Calculated properties

- Sc6Te3S2 (C2): r²SCAN formation energy -1.41 eV/atom